Crystal  Symmetry  Functional  Surface energy per unit area [J/m^2]
monoclinic Cs3TiS3 (10-1) surface  No. 12  DFT (r2SCAN)  0.23